Simulation summary

With hybrid DFT (HSE06), we obtain for the (0001) surface plane of V2WMo2 (space group No. 166) (8.9 Å film) a density of states within about 0.2 eV of the Fermi level of 0.735 states/eV per atom.
With hybrid DFT (HSE06), we obtain for Li substituting for Pd (Li_Pd) in Mg3PtPd2 (space group No. 123) (25% Li) (remark: doubtful: it relaxed to a cell whose proportions differ from the given one's by over 8%) a density of states within about 0.4 eV of the Fermi level of 0.262 states/eV per atom.